With r2SCAN, we obtain for an In atom (with a share of the trapped electrons; neighbours O at 2.09, 2.10 and 2.15 Å; nearest metal In at 2.68 Å; 1.49 Å from the defect) at an O vacancy (charge 0; the missing O was bonded to 3 In and 1 Ga; nearest metals In at 1.5 Å, In at 2.1 Å, In at 2.4 Å, Ga at 2.8 Å and In at 3.7 Å) in a-InGaZnO4 model prepared by cooling at 270 K/ps (remark: such values missed their lab check, which had only other elements; a learned potential made the glass) a C_Q (e²qQ/h) of ¹¹⁵In of 247 MHz and a quadrupole asymmetry parameter η of 0.12.